Calculated properties

| Crystal | Space group | Case | Theory | Remark | Result | experimental value |
|---|---|---|---|---|---|---|
| stannite ZnCu2SiTe4 | - | - | PBE0-1/3 | - | theoretical widest gap near the Fermi level 2.197 eV; theoretical gap between filled and empty levels 2.197 eV | band gap = 1.47 eV (stannite, 300 K, direct) |
| ordered Mg0.5Zn0.5SnO2 | No. 6 | neutral O vacancy (V(O)) (site 1 of 4), periodic cell with 32 atoms | PBEsol+D3 | - | theoretical widest gap near the Fermi level 0.868 eV; theoretical gap between filled and empty levels 0.868 eV | - |
| InGa4Al2N7 | Cm | neutral Ga-on-Al antisite (site 1 of 2), 42-atom cell | HSE06 | - | theoretical widest gap near the Fermi level 2.208 eV; theoretical gap between filled and empty levels 2.208 eV | - |
| AlIn5P6 | No. 25 | - | HSE06 | - | theoretical widest gap near the Fermi level 1.742 eV; theoretical gap between filled and empty levels 1.742 eV | - |
| Al2Ga3InP6 | No. 21 | - | HSE06 | - | theoretical widest gap near the Fermi level 2.270 eV; theoretical gap between filled and empty levels 2.270 eV | - |
| BaBS3 | P1 | neutral S vacancy (site 1 of 6), 30-atom cell | revTPSS | - | theoretical widest gap near the Fermi level 1.750 eV; theoretical gap between filled and empty levels 1.750 eV | - |
| Cr5CsS8 | No. 12 | neutral Cr vacancy (V(Cr)) (site 3 of 3), periodic cell with 28 atoms | HSE06 | not the ground state; doubtful | theoretical widest gap near the Fermi level 0.842 eV; theoretical gap between filled and empty levels 0.151 eV | - |
| AcFBrI | - | S incorporated on the F sublattice (S(F)) in a sheet, sublattice concentration 1/9 | HISS | - | theoretical widest gap near the Fermi level 2.725 eV; theoretical gap between filled and empty levels 1.996 eV; net spin moment of the cell 1 μB; largest spin moment on one atom 0.647 μB | - |